Computed values

Crystal  Case  Functional  Remark  log10 of an upper bound on the high-pressure rate constant in s⁻¹ at 200 °C  log10 of an upper bound on the high-pressure rate constant in s⁻¹ at 300 °C  log10 of an upper bound on the high-pressure rate constant in s⁻¹ at 400 °C
gas-phase reaction AlF(OH)2 → Al(OH)2 + F  -  a collision-limit estimate on ωB97M-V//PBE0-D3(BJ)  not checked against measurements  -55.6  -42.9  -34.1
the gas-phase reaction TiPh(OMe)3 → Ti(OMe)3 + Ph  -  a collision-limit estimate on PBE0-D3(BJ)  not checked against measurements  -9.4  -4.2  -0.5
gas-phase reaction BHEt2 → BEt2 + H  -  a collision-limit estimate on r²SCAN-D4//PBE0-D3(BJ)  not checked against measurements  -28.7  -20.7  -15.1
gas-phase reaction Si(OtBu)4 → Si(OtBu)3 + OtBu  -  a collision-limit estimate on r²SCAN-D4//PBE0-D3(BJ)  not checked against measurements  -33.0  -23.4  -16.7
gas-phase reaction [Zn(OH)2]2 → 2 Zn(OH)2  -  a collision-limit estimate on r²SCAN-D4//PBE0-D3(BJ)  not checked against measurements  2.1  4.9  6.8
the gas-phase reaction GaHEt2 → GaHEt + Et  -  a collision-limit estimate on r²SCAN-D4//PBE0-D3(BJ)  not checked against measurements  -9.7  -4.5  -0.8
gas-phase reaction [InMe2(vinyl)]2 → 2 InMe2(vinyl)  -  a collision-limit estimate on ωB97M(2)//PBE0-D3(BJ)  not checked against measurements  10.2  11.8  12.9
gas-phase reaction InCl3(NCMe) → InCl3 + MeCN  NCMe: acetonitrile  a collision-limit estimate on ωB97M-V//PBE0-D3(BJ)  not checked against measurements  7.1  8.8  10.0
gas-phase reaction ZnH(SiH3) → ZnH + SiH3  -  a collision-limit estimate on ωB97M-V//PBE0-D3(BJ)  not checked against measurements  -14.8  -9.2  -5.3
gas-phase reaction [MgF2]2 → 2 MgF2  -  a collision-limit estimate on PBE0-D3(BJ)  not checked against measurements  -10.3  -5.6  -2.3
gas-phase reaction Zr(NMe2)3(OCH2CF3) → Zr(NMe2)3 + OCH2CF3  -  a collision-limit estimate on r²SCAN-D4//PBE0-D3(BJ)  not checked against measurements  -33.0  -23.8  -17.2
gas-phase reaction WF4Cl2 → WF4Cl + Cl  -  a collision-limit estimate on CCSD(T)//PBE0-D3(BJ)  not checked against measurements  -12.5  -7.2  -3.4